DFT results

1. rutile GeO₂ in P4₂/mnm, tetragonal, gold incorporated on the germanium sublattice, charge -1, spin 1, about D2h symmetry, nucleus: O with 2 Ge at 1.81 Å and 1 Au at 2.07 Å, 2.07 Å from the atom with the most spin, mean of 2 alike: HSE06 net p spin on the atom (in its PAW sphere) 0.098 electrons
2. monoclinic HfO2 in P21/c, Lu on Hf's site next to W on Hf's site, charge -1, spin 1, about C1 symmetry, nucleus: O with 2 Hf at 2.04 to 2.10 Å and 1 W at 2.07 Å, 2.07 Å from the atom with the most spin: HSE06 net p spin on the atom (in its PAW sphere) 0.023 electrons
3. beta-Ga₂O₃, complex of beryllium incorporated on the gallium sublattice and indium incorporated on the gallium sublattice, charge +1, spin 1, on the Ga site with 4 O at a mean 1.84 Å and the Ga site with 6 O at a mean 2.00 Å, about C1 symmetry, nucleus: O with 3 Ga at 1.87 to 2.00 Å, 4.55 Å from the atom with the most spin: HSE06 net p spin on the atom (in its PAW sphere) 0.202 electrons
4. hexagonal BN, complex of magnesium incorporated on the boron sublattice and antisite nitrogen on the boron sublattice, at the measured lattice, charge 0, spin 1/2, about C1 symmetry, nucleus: N with 3 N at 1.31 to 1.41 Å, part of the defect and with the most spin: HSE06 net p spin on the atom (in its PAW sphere) 0.342 electrons
5. alpha-Al₂O₃ in R3̄c, rhombohedral, complex of chlorine incorporated on the oxygen sublattice and gallium incorporated on the aluminum sublattice, charge 0, spin 1/2, about C1 symmetry, nucleus: O with 3 Al at 1.81 to 1.93 Å and 1 Ga at 1.90 Å, 1.9 Å from the atom with the most spin: HSE06 (remark: this charge is never the stable one) net p spin on the atom (in its PAW sphere) 0.089 electrons
6. anatase (TiO₂), complex of yttrium incorporated on the titanium sublattice and yttrium incorporated on the titanium sublattice, charge -1, spin 1/2, about C1 symmetry, nucleus: O with 2 Ti at 2.05 to 2.25 Å and 1 Y at 2.37 Å, with the most spin: HSE06 net p spin on the atom (in its PAW sphere) 0.713 electrons
7. monoclinic ZrO₂, complex of germanium incorporated on the zirconium sublattice and silicon incorporated on the zirconium sublattice, charge +1, spin 1/2, about C1 symmetry, nucleus: O with 3 Zr at 2.12 to 2.25 Å and 1 O at 2.14 Å, with the most spin: HSE06 net p spin on the atom (in its PAW sphere) 0.488 electrons
8. C in Fd3̄m, cubic, complex of a magnesium substitutional and an oxygen substitutional, charge +1, spin 3/2, about Cs symmetry, nucleus: O with 2 C at 1.42 Å and 1 Mg at 1.72 Å, part of the defect, 2.09 Å from the atom with the most spin: HSE06 (remark: the ground state is unsure) net p spin on the atom (in its PAW sphere) 0.070 electrons